Calculated properties

BaCaTi2O6 (space group P4/mmm) (-2.4% biaxial strain in the (110) plane) was studied in DFT (LDA), where its length of lattice vector a equals 3.865 Å, its unit cell dimension c equals 7.554 Å, its theoretical density equals 5.435 g cm⁻³, its mean nearest-neighbor separation equals 2.049 Å, its shortest Ba nearest-neighbour distance equals 2.678 Å and its longest Ba–neighbour distance in the first coordination sphere equals 2.788 Å.
Within DFT-r2SCAN, monoclinic Pb6S5Se (space group P2/m) is found to have a length of lattice vector a of 7.356 Å, a b-axis lattice constant of 4.248 Å, a unit cell dimension c of 10.41 Å, a theoretical density of 7.568 g cm⁻³, a mean nearest-neighbor separation of 2.991 Å and a lattice parameter β (conventional cell) of 90.01 deg.
tetragonal Rb5PH2 (space group P4/mmm) was studied in PBE+D3(BJ), where its length of lattice vector a equals 5.583 Å, its unit cell dimension c equals 9.386 Å, its theoretical density equals 2.613 g cm⁻³ and its mean nearest-neighbor separation equals 2.915 Å.
Within DFT (LDA), orthorhombic ZrGe2SiO8 (space group Imm2) (P = 4 GPa) is found to have a length of lattice vector a of 6.172 Å, a b-axis lattice constant of 6.343 Å, a unit cell dimension c of 5.851 Å, a theoretical density of 5.692 g cm⁻³, a mean nearest-neighbor separation of 1.829 Å and a ⟨dNN⟩ (Zr site, 6-fold coordination) of 2.026 Å.